Calculated properties

Ru(0001), with a full layer of H in fcc hollows, (cyclopentadienyl)tris(dimethylamido)hafnium adsorbed, 1.01 nm² cell by RPBE//r²SCAN+rVV10 (remark: not checked against measurements; a lower, reacted state exists) => energy of molecular adsorption, with negative values meaning bound 0.80 eV